DFT results

[r2SCAN] 4H-SiC, Oᵢ-P(Si), 4H polytype, charge +1, on the Si site with 4 C at 1.88 to 1.89 Å and the C site with 4 Si at 1.88 to 1.90 Å, atom: P with 4 C at 1.78 to 1.82 Å, part of the defect: ground-state q_Bader(P) = 2.42 e
[r2SCAN] Rh [Fm-3m], P on Rh's site at the coherent twin boundary on (111): Bader charge of P at the site nearest the fault plane = -0.11 e, nearest-neighbour distance of P at the site closest to the fault plane = 2.663 Å, Bader charge on P in the bulk-like region far from the fault = -0.10 e, d_NN(P) far from the fault = 2.66 Å, defect relaxation volume away from the fault, in the bulk-like region = -1.8 Å³